| Crystal | Space group | System | experimental value | Method | Result |
|---|---|---|---|---|---|
| ZrMo2Al4 | I4/mmm | - | - | r²SCAN | formation enthalpy -0.41 eV/atom |
| chalcopyrite InAgSe2 | I-42d, No. 122 | (1 1 0)-oriented surface | - | r²SCAN | E_vac − E_VBM 5.84 eV |
| tetragonal BaO2 | I4/mmm | N on O's site | - | the study of a defect (r²SCAN, along one configuration coordinate) | HR factor of the defect 12.8; acceptor-related photoluminescence bandwidth (room temperature) 0.759 eV |
| orthorhombic Y2Te3 | Fddd, No. 70 | anion: Te | - | r²SCAN | energy change on hydrolysis to give H2Te -0.71 eV per H₂O |
| Ba3In2O5Te | Pmma | no spin | - | r²SCAN | formation enthalpy -2.29 eV/atom |
| Li2WO3(TeO3) | P21/c | - | - | r²SCAN+rVV10 | bulk modulus 59 GPa |
| Al8Si | I4/mmm | - | - | r²SCAN | bulk modulus 93 GPa |
| ZrRu2 | P63/mmc | no spin | ZrRu2 (C14, P63/mmc): band gap 0 eV (a metal, no gap) | r²SCAN | calculated band gap Eg 0.00 eV |
| Th2NiRu | P21/m | (001) surface, slab: large | - | RPBE | Ead of S using RPBE -2.325 eV |
| tetragonal Ti6C2N | P42/mnm, No. 136 | (1 1 3)-oriented surface | - | r²SCAN | specific surface energy 2.66 J/m² |
| cubic Rh4Fe3Ge | Im-3m, No. 229 | - | - | r²SCAN | volumetric mass density 10.15 g/cm^3; ΔE vs. competing phases 34 meV per atom; E_coh 5.25 eV/atom; density of states at the Fermi level 0.62 per eV per atom |
| tetragonal AlAg2BS4 | I-4, No. 82 | - | - | B3LYP | magnetization M 0.00 μB per atom |
| rhombohedral MnMg3O4 | R-3m, No. 166 | - | - | r²SCAN+U | calculated smallest direct band-gap energy Eg,dir 3.40 eV |
| rhombohedral Al15Ca2Sr2 | R-3m, No. 166 | - | - | r²SCAN | volumetric mass density 2.84 g/cm^3; ΔE vs. competing phases 116 meV per atom; E_coh 3.38 eV/atom; density of states at the Fermi level 0.48 per eV per atom |
| tetragonal SnAlAgSe4 | I-4, No. 82 | elements: metals | - | r²SCAN | lowest antisite pair formation energy 0.25 eV |
| monoclinic Sn2Au5 | C2/c, No. 15 | pH: 0 | - | r²SCAN | potential for electrochemical adsorption of OH at the r²SCAN level 0.02 V; electrosorption valency of OH (r2SCAN) -0.90 |